Calculated properties

| formula | symmetry | functional | lowest optical-branch frequency at the BZ center (negative for an imaginary mode) [1/cm] |
|---|---|---|---|
| Pt6MnTi5 | Immm, orthorhombic | DFT (PBEsol) | 76.70 |